Computed values

DD-PBE0 on HSE06 geometries run on anatase (TiO2), Fe dopant on a Ti site, charge 0, spin 2, about D2d symmetry, nucleus: Ti with 6 O at 1.88 to 2.01 Å, 3.04 Å from the atom with the most spin, mean of 4 alike (remark: not checked against measurements) finished: ⁴⁷Ti quadrupolar coupling constant = 4.35 MHz